Computed values

[DFT-r2SCAN] triclinic LiAuS2 (space group P1, #1) (remark: doubtful: it includes the strain energy of another functional's geometry): total-energy difference E − E(ordered C2/c) = 41.47 meV/atom